Calculated properties

HgCd5Mg4Te10 (C222, #21) by GGA-PBEsol → formation energy -0.53 eV/atom
In3Hf5 (P4/mmm, #123) by r2SCAN+D3(BJ) (remark: doubtful: it includes the strain energy of another functional's geometry) → formation energy -0.24 eV/atom
Hg3ZnCd2S5Te (P1, #1) by PET-OMat-S (machine-learned potential) → formation energy -0.38 eV/atom
AlLuF6 (Fm-3m, #225) by SevenNet-0 (machine-learned potential) → formation energy -3.85 eV/atom
Pd3B2 (R-3c, #167) by BLYP (remark: doubtful: it includes the strain energy of another functional's geometry) → formation energy -0.03 eV/atom
MnTi2Te6 (C2/m, #12) by LDA (remark: doubtful: it includes the strain energy of another functional's geometry) → formation energy -0.52 eV/atom
Cd4At7Cl (P1, #1) by optPBE-vdW (remark: doubtful: it includes the strain energy of another functional's geometry) → formation energy -0.72 eV/atom
cadmium metatantalate (C2/m, #12) by MACE-MPA-0 (machine-learned potential) → formation energy -2.65 eV/atom
Al6OsReU4 (P-3m1, #164) by N12 (remark: doubtful: it includes the strain energy of another functional's geometry) → formation energy -0.24 eV/atom
ZnCdO2 (P3m1, #156) by TPSS (remark: doubtful: it includes the strain energy of another functional's geometry) → formation energy -1.16 eV/atom
Zn2SSe (I-42d, #122) by GGA-PBEsol → formation energy -0.74 eV/atom
CdTl2GeS4 (I-42m, #121) by LAK (remark: doubtful: it includes the strain energy of another functional's geometry) → formation energy -0.66 eV/atom
gallium orthotantalate (I41md, #109) by HSE → formation energy -2.50 eV/atom
MgHN (Ama2, #40) by WC (remark: doubtful: it includes the strain energy of another functional's geometry) → formation energy -0.67 eV/atom
MgS2 (Pa-3, #205) by PBEsol+D3 (remark: doubtful: it includes the strain energy of another functional's geometry) → formation energy -1.15 eV/atom
AlNiYb (P-62m, #189) by GGA-PBEsol → formation energy -0.48 eV/atom